Simulation summary

## Mo₁₃Cr₃ (Amm2, #38)
r²SCAN results
max. atomic moment: 2.12 Bohr magnetons
spontaneous magnetization: 0.01 T
abs(P(EF)): 5 %
lowest energy among non-FM spin configurations, referenced to FM: -106 meV per magnetic atom

## Ag₁₆AuIn₁₅Te₂₄Se₈ (P1, #1)
r2SCAN+rVV10 results
remark: the magnetic order is undecided
max. atomic moment: 0.12 Bohr magnetons
spontaneous magnetization: 0.01 T
abs(P(EF)): 4 %